First-principles data

r²SCAN run on cubic ScPt2 [Fd-3m] finished: electronic DOS in a window of about ±0.2 eV centered on the Fermi energy = 0.762 states/eV per atom
GGA-PBE run on cubic Hg2S [Pn-3m] (remark: doubtful) finished: electronic DOS in a window of about ±0.2 eV centered on the Fermi energy = 0.690 states/eV per atom